Computed values

r2SCAN+rVV10 run on tetragonal palladium telluride Pd₃Te [I4̄] finished: formation energy per atom = -0.24 eV atom⁻¹
r2SCANh run on Rb2MoO4 [C2/m] finished: formation energy per atom = -2.25 eV atom⁻¹; vs observed: formation enthalpy -1493.7 kJ/mol
r2SCAN+rVV10 run on monoclinic rhodium telluride Rh₃Te₄ [C2/m] finished: formation energy per atom = -0.43 eV atom⁻¹
HSEsol run on NaLuTi2O6 [Pmn21] finished: formation energy per atom = -3.24 eV atom⁻¹
r²SCAN run on Na3Mn4Te6 [C2/m] finished: formation energy per atom = -0.75 eV atom⁻¹
r²SCAN run on monoclinic Er-Ni-Ga compound Er₃Ni₂Ga₄ [C2/m] finished: formation energy per atom = -0.71 eV atom⁻¹
HSE06 run on rhombohedral Y₂(CN₂)₃ [R3̄c] finished: formation energy per atom = -0.84 eV atom⁻¹
r²SCAN run on orthorhombic Ti₃GeO₈ [Cmmm] finished: formation energy per atom = -2.93 eV atom⁻¹
PBEsol run on tetragonal samarium cobalt germanide SmCo₂Ge₂ [I4/mmm] finished: formation energy per atom = -0.67 eV atom⁻¹
r²SCAN run on Mg3ZnO4 [I4/mmm] finished: formation energy per atom = -2.64 eV atom⁻¹
r²SCAN run on hexagonal Ca-Y-Tl compound CaYTl [P6₃/mmc] finished: formation energy per atom = -0.45 eV atom⁻¹
r²SCAN run on rhombohedral indium tungsten oxide In₆WO₁₂ [R3̄] finished: formation energy per atom = -1.94 eV atom⁻¹